one-shot HSE06 on r2SCAN+rVV10 orbitals and geometries gives a free-standing (101) film of 6 cation layers cut from anatase (I41/amd) TiO2 (2×1 cell, bare, doped with 2 Ga for Ti and 1 O vacancy per 39 Å² cell, dopants in the second cation layer) (remark: not checked against measurements) a solution energy (taking up β-Ga2O3 and giving off rutile TiO2) of 0.864 eV per Ga.